At the r²SCAN+D3(BJ) level, orthorhombic AlGaO$_3$ in Cmc2$_1$ shows a density of 4.903 g/cm³, a mean distance to the nearest neighbour of 1.827 Å, a lattice constant a of 2.975 Å, a lattice constant b of 13.87 Å, a lattice constant c of 4.751 Å and a mean distance from Al to its 6 nearest neighbours of 1.939 Å.
According to PBEsol, monoclinic Nb$_3$C$_2$ in C2/m has a phonon-limited resistivity at 300 K of 31.9 μΩ cm.